DFT results

| crystal | case | theory | remark | result |
|---|---|---|---|---|
| isolated neutral O–Sb atom pair | lowest electronic state found, classical scattering by the repulsive part of the potential, by centre-of-mass energy | scalar-relativistic ωB97M-V | not checked against measurements | cross section for momentum transfer at an energy of 100 eV 3.14 Å²; cross section for momentum transfer at an energy of 300 eV 1.84 Å²; cross section for momentum transfer at an energy of 1000 eV 0.903 Å²; cross section for momentum transfer at an energy of 3000 eV 0.411 Å² |
| bare GaN (101̄0) substrate | surface Ga atom (bonded to 3 N, and to O of the adsorbate; level with the adsorbate-free surface's top heavy atom) beside intact adsorbed EtOH, coverage 1.01 per nm² | r2SCAN ΔSCF on r2SCAN+rVV10 geometries | its lab check passed, but had no case like this; its calibration, in a metal, may not carry over; at best metastable, as a reacted form is lower | binding energy E_b of the gallium 2p3/2 level with respect to the vacuum level of the surface without adsorbates (calibrated to one measured line) 1121.85 eV |
| InGaZnO₄ in a low-density amorphous state at 5.24 g/cm³ | In atom (bonded to 5 O; 3.60 Å from the defect) at an O vacancy (charge +2; the missing O was bonded to 2 In, 1 Ga and 1 Zn; nearest metals Zn at 1.9 Å, Ga at 2.0 Å, In at 2.3 Å, In at 3.1 Å and In at 3.6 Å) | r2SCAN | not checked against measurements; a learned potential made the glass; includes a lasting rearrangement of the glass; without the cell's charged background, about 0.2 eV higher per unit of positive charge; with the core hole its sign may differ | In 1s XPS binding energy shift (initial-state approximation) referenced to the mean of all In sites in the defect-free film -0.11 eV; In 1s binding energy shift in the initial-state approximation, relative to the same atom without the defect 0.49 eV |
| hydrolytic cleavage of the silicon–oxygen bond of the SiO₂ model compound Si(OH)₃-OSi(OH)₃ facilitated by aqueous HF | 3 further explicit waters, etchant at 1 mol/L, associative path | ωB97M-V/SMD//B3LYP-D4 | this method missed its lab check | Gibbs free energy barrier at 25 °C (largest rise from the reactants or any preceding minimum) 90.3 kJ mol⁻¹; log10(k_Eyring/s⁻¹) per bond at 25 °C with 1 mol/L etchant -3.0; log k_2 (Eyring, per bond, k_2 in M⁻¹ s⁻¹, 25 °C, infinite dilution) -3.0 |
| trisilylamine adsorbed on hydroxylated rutile SnO2(110), with 4.7 terminal OH and 4.7 bridging OH per nm² | coverage 0.78 per nm², intact | HSE06-D3//r2SCAN+rVV10 | not checked against measurements; depends on the slab's thickness; at best metastable, as a reacted form is lower in r2SCAN+rVV10 | adsorption energy E_ads (negative = exothermic) -0.65 eV |
| Si₀.₅Ge₀.₅(100)-(2×1) with one F per dimer atom | etch step (*Si)2GeF2 → the surface without it + GeF2(g) (GeF2 leaving; once the site has reacted with 1 F2), at a site where one Ge atom starts bonded to F at 1.72, F at 1.77, Si at 2.39, Si at 2.40 Å, 1.22 nm² cell | RPBE//r2SCAN+rVV10 | r2SCAN+rVV10 missed its lab check on desorption; one random arrangement of the alloy | overall reaction energy to the desorbed products 1.06 eV; E_des(product) 0.07 eV |
| 2D heterojunction of monolayer MoS₂ and polar α-In₂Se₃-structured monolayer Al₂Se₃ | 2×2 on √3×√3 cells, rotated by 30°, the polar layer strained to fit, the polar layer's dipole away from MoS2, which lies on its sixfold side | r2SCAN+rVV10 | not checked against measurements | binding energy between the layers 15.55 meV Å⁻²; vdW gap d_vdW (atomic plane to atomic plane) 3.480 Å; vacuum-to-vacuum electrostatic potential step (top minus bottom) -2.084 V; charge transfer in electrons from the polar layer to MoS₂ 2.15 ×10¹² cm⁻² |
| perovskite SrTiO₃/LaAlO₃ (110) superlattice | 3 and 1 cation planes in turn, stress-free, space group Pmma, pseudocubic axes a ≤ b | PBEsol on r2SCAN+rVV10 geometries | not checked against measurements | average BEC of Sr along a 2.58 e; bb component of the Born effective charge tensor averaged over Sr sites 2.58 e; mean Sr Born charge Z* parallel to the c axis 2.54 e; average BEC of La along a 4.35 e; bb component of the Born effective charge tensor averaged over La sites 4.35 e; mean La Born charge Z* parallel to the c axis 4.29 e |
| α-silicon nitride | substitutional Ba impurity at the Si site (Ba_Si), on the 6c site with 4 N neighbours at a mean 1.74 Å | r2SCAN | - | QTAIM charge of the Ba atom with the defect in the 0 charge state 1.43 e; QTAIM charge of the Ba atom with the defect in the -2 charge state 1.41 e |
| NbCl + Cl⁺ + 2e⁻ channel in the electron ionization of gas-phase NbCl₂ | - | r2SCAN-D4//ωB97X-D3(BJ) | not checked against measurements | thermochemical threshold at 0 K 18.02 eV |
| adsorbed CCHCC on Ru(101̄5) | - | r2SCAN+rVV10//rev-vdW-DF2 | the same calculation in rev-vdW-DF2 missed its lab check | formation energy relative to CH₄(g) and H₂(g) 4.63 eV |
| amorphous Ga2O3 | O atom (bonded to 3 Ga; 3.12 Å from the defect) at an O vacancy (charge +2; the missing O was bonded to 3 Ga; nearest metals Ga at 2.1 Å, Ga at 2.4 Å, Ga at 3.0 Å, Ga at 3.2 Å and Ga at 3.5 Å) | r2SCAN | not checked against measurements; a learned potential made the glass; the structure isn't a minimum in HSE06; includes a lasting rearrangement of the glass; without the cell's charged background, about 0.2 eV higher per unit of positive charge; with the core hole its sign may differ | O 1s XPS binding energy shift (initial-state approximation) referenced to the mean of all O sites in the defect-free film -0.61 eV; O 1s binding energy shift in the initial-state approximation, relative to the same atom without the defect -0.01 eV |